| Compound | Symmetry | Functional | Remark | ΔH_mix relative to TeO2 (P41212) and SeO2 (P41212) [meV per atom] |
|---|---|---|---|---|
| Te3SeO8 | C2 | r2SCAN+D3(BJ)-ATM | doubtful: it includes the strain energy of another functional's geometry | 1.419 |